Simulation summary

When the gas-phase reaction W(OMe)6 → WH(OMe)5 + HCHO is calculated with PBE0-D3(BJ) (remark: not checked against measurements), the single-step enthalpy barrier at 298 K is 229.4 kJ mol⁻¹ and the Δ‡S (one step, 298 K, 1 bar) is -2 J/(mol K).
When the gas-phase reaction Al(N(CH3)2)Cl2 → AlHCl2 + CH3NCH2 is calculated with r2SCAN+rVV10//PBE0-D3(BJ) (remark: the same calculation in ωB97M-V missed its lab check on main-group barriers; the saddle lies below the separated products), the single-step activation enthalpy at 298 K is 147.1 kJ mol⁻¹.
We ran PBE0-D3(BJ) on the gas-phase reaction AlEt3 + HF → AlEt2F + C2H6 (remark: not checked against measurements; the reactants first form a complex; the barrier from the reactants' complex may be much higher) and found that its H_TS − ΣH(separated reactants) at 298 K, one step is -31.6 kJ mol⁻¹ and its activation entropy at 298 K and 1 bar for a single step, relative to separated reactants is -137 J/(mol K).
When the gas-phase reaction SiH(NMe2)3 → SiH2(NMe2)2 + MeN=CH2 is calculated with CCSD(T)//PBE0-D3(BJ) (remark: not checked against measurements), the single-step enthalpy barrier at 298 K is 311.9 kJ mol⁻¹.
When the gas-phase reaction Si(NiPr2)(OMe)3 → SiH(OMe)3 + iPrN=CMe2 is calculated with CCSD(T)//PBE0-D3(BJ) (remark: not checked against measurements), the single-step enthalpy barrier at 298 K is 291.5 kJ mol⁻¹.
We ran r2SCAN-D4//ωB97X-D3(BJ) on the oxidative addition reaction IrCl(CO)2 + H2O → IrH(OH)Cl(CO)2 in the gas phase (remark: the same calculation in ωB97M-V missed its lab check on activation energies) and found that its enthalpy of the singlet transition state relative to the separated reactants at 298 K is 13.2 kJ mol⁻¹.
When the gas-phase reaction Zn(OMe)2 + NH3 → Zn(NH2)(OMe) + MeOH is calculated with PBE0-D3(BJ) (remark: not checked against measurements; the saddle lies below the separated products; the reactants first form a complex; the barrier from the reactants' complex may be much higher), the H_TS − ΣH(separated reactants) at 298 K, one step is -17.4 kJ mol⁻¹ and the activation entropy at 298 K and 1 bar for a single step, relative to separated reactants is -144 J/(mol K).
When the gas-phase reaction Sc(acac)3 → Sc(CH3C(O)CHC(CH2)O)(acac) + Hacac (Hacac: acetylacetone (enol), acac: acetylacetonate) is calculated with ωB97M-V (remark: this method missed its lab check on main-group barriers; the saddle lies below the separated products), the single-step activation enthalpy at 298 K is 178.5 kJ mol⁻¹ and the ΔS‡ at 298 K and 1 bar for one step is -26 J/(mol K).
When the gas-phase reaction Mo(NtBu)2(NMe2)2 + H2 → Mo(NtBu)2H(NMe2) + HNMe2 is calculated with PBE0-D3(BJ) (remark: not checked against measurements), the H_TS − ΣH(separated reactants) at 298 K, one step is 110.2 kJ mol⁻¹ and the activation entropy at 298 K and 1 bar for a single step, relative to separated reactants is -127 J/(mol K).
When the gas-phase reaction ZrCl3(NHEt) → ZrCl3(NH2) + C2H4 is calculated with ωB97M(2)//PBE0-D3(BJ) (remark: not checked against measurements), the single-step enthalpy barrier at 298 K is 307.6 kJ mol⁻¹.
When the gas-phase reaction Al(CH3CH(CH3)O)I2 → AlHI2 + CH3C(CH3)O is calculated with ωB97M-V//PBE0-D3(BJ) (remark: this method missed its lab check on main-group barriers; the saddle lies below the separated products), the single-step activation enthalpy at 298 K is 117.7 kJ mol⁻¹.
When the gas-phase reaction AlCpI2 → AlCp + I2 is calculated with r2SCAN+rVV10//PBE0-D3(BJ) (remark: the same calculation in ωB97M-V missed its lab check on main-group barriers; the saddle lies below the separated products; a bond opens before this saddle, over an unknown barrier), the single-step activation enthalpy at 298 K is 250.9 kJ mol⁻¹.